| Compound | Symmetry | Functional | Result |
|---|---|---|---|
| CuTa2S4 | P3m1 | r2SCAN+rVV10 | N(E_F) including spin-orbit coupling 0.30 per eV per atom; cohesion energy calculated with SO coupling 5.65 eV/atom |
| Co2Pt2GeSi | P4mm | DFT-r2SCAN | N(E_F) including spin-orbit coupling 0.53 per eV per atom |
| Sr2PtAu | P4/mmm | DFT-r2SCAN | N(E_F) including spin-orbit coupling 0.43 per eV per atom |
| In6Ga2Bi | C2/m | DFT-r2SCAN | N(E_F) including spin-orbit coupling 0.40 per eV per atom |
| Mg2PdSn2 | C2/m | DFT-r2SCAN | N(E_F) including spin-orbit coupling 0.33 per eV per atom |
| MgPd2PtB | P4/mmm | DFT-r2SCAN | N(E_F) including spin-orbit coupling 0.51 per eV per atom |
| ScHfRhIr | F-43m | DFT-r2SCAN | N(E_F) including spin-orbit coupling 0.62 per eV per atom; cohesion energy calculated with SO coupling 6.47 eV/atom |
| FePt3Cu2 | Cmmm | DFT-r2SCAN | N(E_F) including spin-orbit coupling 0.38 per eV per atom; cohesion energy calculated with SO coupling 4.89 eV/atom |
| Mg4TiTa3N8 | R-3m | DFT-r2SCAN | N(E_F) including spin-orbit coupling 0.26 per eV per atom; cohesion energy calculated with SO coupling 5.88 eV/atom |
| YPt3B | P21/m | DFT-r2SCAN | N(E_F) including spin-orbit coupling 0.22 per eV per atom; cohesion energy calculated with SO coupling 6.03 eV/atom |
| Ba8Mg2Au | C2/m | DFT-r2SCAN | N(E_F) including spin-orbit coupling 0.81 per eV per atom |
| Sn3As2P | I4/mmm | DFT-r2SCAN | N(E_F) including spin-orbit coupling 0.32 per eV per atom |
| BaAg2InTe4 | I-42m | r2SCAN+rVV10 | N(E_F) including spin-orbit coupling 0.38 per eV per atom |
| Mg5Ga2Sn | I4/mcm | DFT-r2SCAN | N(E_F) including spin-orbit coupling 0.37 per eV per atom |
| Hf2IrAu3 | P4mm | DFT-r2SCAN | N(E_F) including spin-orbit coupling 0.42 per eV per atom |
| Hf2Cr3Fe | C2/m | DFT-r2SCAN | N(E_F) including spin-orbit coupling 0.58 per eV per atom; cohesion energy calculated with SO coupling 4.48 eV/atom |
| Hf3NiAu2Al3 | P-62m | DFT-r2SCAN | N(E_F) including spin-orbit coupling 0.35 per eV per atom |
| VPdAu | I4mm | DFT-r2SCAN | N(E_F) including spin-orbit coupling 0.45 per eV per atom |
| Ti2Ir | Cmcm | DFT-r2SCAN | N(E_F) including spin-orbit coupling 0.61 per eV per atom; cohesion energy calculated with SO coupling 5.99 eV/atom |
| Y3Au2In | P4/mmm | DFT-r2SCAN | N(E_F) including spin-orbit coupling 0.60 per eV per atom |
| Tm5Pt4 | Pnma | DFT-r2SCAN | N(E_F) including spin-orbit coupling 0.63 per eV per atom |
| Fe5Pd6Pt | Immm | DFT-r2SCAN | N(E_F) including spin-orbit coupling 0.58 per eV per atom |
| Sc5Ir6Ga | Immm | DFT-r2SCAN | N(E_F) including spin-orbit coupling 0.08 per eV per atom |
| Pt6AlSn | P4/mmm | DFT-r2SCAN | N(E_F) including spin-orbit coupling 0.42 per eV per atom |